DFT results

formula & symmetry & system & method & result \\
\hline
AuSn2Sb2 & C222 & -1.5% uniaxial strain along [100] & PBEsol & V/N 25.4 Å3/atom \\
Ba2LaNbO6 & Fm-3m & on the lattice of Ba2LuNbO6 & PBE & ν (Hill average) 0.342; longitudinal wave velocity of the polycrystalline aggregate 6.581 km s⁻¹; polycrystalline shear wave velocity 3.229 km s⁻¹; θD^el 437.9 K \\